Computed values

| Compound | Space group | System | Functional | Remark | Result |
|---|---|---|---|---|---|
| SrCuOSe | P63mc | - | r2SCAN + spin-orbit coupling | - | m_L(Se) with spins along the c direction -0.001 μB; O orbital magnetic moment (spin quantization axis along a) -0.007 μB; Se orbital magnetic moment (spin quantization axis along a) 0.004 μB |
| BaIrZn3 | Imma | - | r²SCAN | - | Ir quadrupolar coupling constant C_Q (absolute value) 114 MHz; highest-frequency Ir NQR line 63.7 MHz |
| tetragonal NbAs(001) grown on anti-Ruddlesden–Popper Ca4Bi2O(001) | - | - | r2SCAN+rVV10 | this method failed a lab check: work of separation | W_sep 0.80 J m⁻² |
| BaYAu | P4/nmm | - | r²SCAN | - | net spin moment 0.00 Bohr magnetons per atom |
| Ba3Ir | Cmmm | - | r2SCAN+rVV10 | - | plasma frequency ω_p 1.99 eV; √⟨v_F²⟩ 3.36 ×10⁵ m/s; ρ·λ 45.1 ×10⁻¹⁶ Ω m²; plasma frequency along the direction where it is lowest 1.48 eV; maximum plasma frequency 2.31 eV; resistivity × MFP along the best axis 34.0 ×10⁻¹⁶ Ω m² |
| palladous nitrate | P21/c | for T = 300 K | r2SCAN+rVV10 | - | median group velocity of heat-carrying phonons along the direction of lowest thermal conductivity 1.2 km/s; median phonon lifetime (heat-carrying modes, minimum-κ direction) 6.8 ps |
| Na2HfSi2O7 | P-1 | Hf-on-Si antisite defect, most favourable growth environment for this defect, position 2i, (x, y, z) = (0.19, 0.56, 0.66) | r2SCAN with HSE06 band edges | - | defect formation energy of the +1 charge state for E_F at the valence band edge 0.68 eV; defect formation energy of the 0 charge state for E_F at the valence band edge 1.90 eV; defect formation energy of the -1 charge state for E_F at the valence band edge 8.09 eV; defect formation energy of the -2 charge state for E_F at the valence band edge 14.51 eV |
| MnNi15Sb4 | P4/mmm | - | r2SCAN + spin-orbit coupling | - | m_L(Mn) with spins along the c direction 0.015 μB; Mn orbital magnetic moment (spin quantization axis along a) 0.016 μB |